According to DD-r2SCAN, Hf on Si's site next to a vacancy of N in β-Si3N4 [P63/m] (on the N site with 3 Si neighbours at a mean 1.73 Å, net spin 0 μB at charge -1 and 1 μB at charge -2, in a metastable form at charge -2) has a mass-weighted atomic displacement between the relaxed -1 and -2 charge states of 1.42 amu^½ Å and a largest atom displacement on changing charge state, -1/-2 of 0.09 Å.

According to HISS, the vacancy-carbon pair (v_O–C_Al) in sapphire (Al₂O₃) (total magnetic moment 0 μB for q = +1 and 1 μB for q = 0, metastable configuration at q = +1) (remark: it has rearranged away from the named sites; one charge is never the lowest (negative U)) has a mass-weighted atomic displacement between the relaxed +1 and 0 charge states of 1.64 amu^½ Å and a largest atom displacement on changing charge state, +1/0 of 0.17 Å.